Calculated properties

formula; symmetry; functional; result
Zn3NbZr4; No. 123; DFT (r2SCAN); "imaginary part of the interband dielectric function at 0.5 eV 57; imaginary part of the interband dielectric function at 0.75 eV 39; imaginary part of the interband dielectric function at 1 eV 34; imaginary part of the interband dielectric function at 1.25 eV 32; imaginary part of the interband dielectric function at 1.5 eV 22; imaginary part of the interband dielectric function at 2 eV 22"
GaAu6Cu5; No. 71; DFT (r2SCAN); "Cu 3d partial density of states at the Fermi level per eV per Cu atom 0.11; Au 5d partial density of states at the Fermi level per eV per Au atom 0.094; Ga 4s partial density of states at the Fermi level per eV per Ga atom 0.13; Ga 4p partial density of states at the Fermi level per eV per Ga atom 0.47"
UCa2Na3S6; No. 12; DFT (r2SCAN); largest sphere-integrated spin magnetisation 1.20 μB
Ga5Pd2Sc4; No. 10; DFT (r2SCAN); ρλ figure of merit along the worst transport axis 25.9 ×10⁻¹⁶ Ω m²
K2PuCl6; C2/m; r2SCAN+U; μ_0M_s 0.17 T
AuPd2Co; No. 166; hybrid DFT (HSE06); theoretical VBM–CBM gap 0.00 eV
CsSiB3O7; Pna21; DFT (r2SCAN); "elastic stiffness C44 34.6 GPa; elastic stiffness C55 8.5 GPa; elastic stiffness C66 24.5 GPa"
CuPrSrSe2S; No. 63; DFT (r2SCAN); "Cu–S nearest-neighbor distance 2.45 Å; Cu–Se nearest-neighbor distance 2.47 Å; Pr–S nearest-neighbor distance 2.86 Å; Sr–S nearest-neighbor distance 3.04 Å"
Ge4Sb2Te7; R-3m; r2SCAN+rVV10; compression modulus 40 GPa
MnCoGa2; I4/mmm; DFT (r2SCAN); "volume dependence of the magnetic moment, ∂ln m/∂ln V 0.87; bulk modulus (K) 128 GPa"
L11 CuPt; No. 166; DFT (r2SCAN); "real part of the relative permittivity at 633 nm -11; ε2 at 633 nm 18"
nickel(II) sulfate; No. 63; r2SCAN+U; effective mass of electrons 5.60 m_e